We ran r2SCAN+rVV10 on the reaction N-H* + MoCl5 → N-MoCl4* + HCl at a full inhibitor layer of 1,2-ethanedithiol (bound by ethanedithiol + NH2* → C2H5S2* + NH3; 3.4 per nm²), less one molecule per cell, on amorphous Si₃N₄, surface groups: 4.3 NH₂/nm² + 4.3 NH/nm² (1.16 nm² of surface per supercell) (remark: an unconfirmed saddle; one patch of a glass that a learned potential made; the reference layer relaxed to a lower form; the slab has a lower form) and found that its partial charge of the reacting H atom at the transition state from Bader analysis is 0.45 e, its partial charge of the reacting Mo atom at the transition state from Bader analysis is 2.07 e and its partial charge of the reacting Cl atom at the transition state from Bader analysis is -0.73 e. We ran r2SCAN+rVV10 on the reaction O-H* + HfCp(OMe)3 → O-Hf(C5H5)(OMe)2* + MeOH (HfCp(OMe)3 = (cyclopentadienyl)trimethoxohafnium) at a full inhibitor layer of (dimethylamino)trimethylsilane (bound by SiMe3(NMe2) + H* → SiC3H9* + C2H7N; 2.8 per nm²), less one molecule per cell, on a-SiO₂ with an OH site density of 4.1 sites/nm² (1.45 nm² of surface per supercell) (remark: one patch of a glass that a learned potential made; the slab has a lower form) and found that its partial charge of the reacting H atom at the transition state from Bader analysis is 0.66 e and its partial charge of the reacting Hf atom at the transition state from Bader analysis is 2.55 e. We ran r2SCAN+rVV10 on the reaction O-H* + Ti(OiPr)4 → O-Ti(OiPr)3* + iPrOH (first ligand exchange) on hydroxylated monoclinic HfO₂(001) surface with a bridging OH density of 7.6 nm⁻² (slab model with a 1.06 nm² lateral cell) (remark: crowded by its periodic images) and found that its QTAIM (Bader) charge of the reacting H atom at the transition state is 0.62 e and its QTAIM (Bader) charge of the reacting Ti atom at the transition state is 2.31 e. When the reaction O-H* + TiCl4 → O-TiCl3* + HCl (first ligand exchange) on hydroxylated TiO₂ (anatase) (001), 4.7 terminal OH/nm^2 (slab model with a 1.28 nm² lateral cell) is calculated with r2SCAN+rVV10 (remark: other bonds change too), the QTAIM (Bader) charge of the reacting H atom at the transition state is 0.53 e, the QTAIM (Bader) charge of the reacting Ti atom at the transition state is 2.10 e and the QTAIM (Bader) charge of the reacting Cl atom at the transition state is -0.58 e. We ran r2SCAN+rVV10 on the reaction C2H3O2* + H2O → AcOH + OH* at a full inhibitor layer of acetic acid (bound by AcOH + OH* → C2H3O2* + H2O; 4.5 per nm²) on hydroxylated m-ZrO₂(-111) surface (4.5 bridging OH/nm²) (1.33 nm² of surface per supercell) (remark: the saddle may be that of another motion) and found that its partial charge of the reacting H atom at the transition state from Bader analysis is 0.64 e. We ran r2SCAN+rVV10 on the reaction [C6H5N]H* + Mo(NMe2)4 → [C6H5N]Mo(NMe2)3* + HNMe2 (Mo(NMe2)4 = tetrakis(dimethylamido)molybdenum) at a full inhibitor layer of aniline (bound by aniline → C6H6N* + ½ H2; 2.0 per nm²) on clean W(110) (1.48 nm² of surface per supercell) and found that its partial charge of the reacting H atom at the transition state from Bader analysis is 0.48 e and its partial charge of the reacting Mo atom at the transition state from Bader analysis is 2.06 e. When the reaction MoCp2H2 → MoH(C5H5)2* + H* (MoCp2H2 = bis(cyclopentadienyl)dihydridomolybdenum) at a full inhibitor layer of (dimethylamino)trimethylsilane (bound by SiMe3(NMe2) → SiC5H14N* + ½ H2; 2.0 per nm²) on clean Mo(110) (1.54 nm² of surface per supercell) is calculated with r2SCAN+rVV10 (remark: the inhibitors move aside, over an unknown barrier), the partial charge of the reacting H atom at the transition state from Bader analysis is -0.44 e. When the reaction O-H* + MoO2(acac)2 → O-MoO2(acac)* + Hacac (MoO2(acac)2 = bis(acetylacetonato)dioxomolybdenum) on a-Ta₂O₅ with an OH site density of 4.7 sites/nm² (1.27 nm² of surface per supercell) is calculated with r2SCAN+rVV10 (remark: one patch of a glass that a learned potential made; the slab has a lower form), the partial charge of the reacting H atom at the transition state from Bader analysis is 0.65 e and the partial charge of the reacting Mo atom at the transition state from Bader analysis is 2.82 e. We ran r2SCAN+rVV10 on the reaction C5H7O2* + H* → Hacac at a full inhibitor layer of acetylacetone (enol) (bound by Hacac + OH* → C5H7O2* + H2O; 2.8 per nm²) on w-CoO(0001) with a bridging OH density of 5.7 × 10¹⁴ cm⁻² (Co native oxide model) (1.40 nm² of surface per supercell) and found that its partial charge of the reacting H atom at the transition state from Bader analysis is 0.61 e.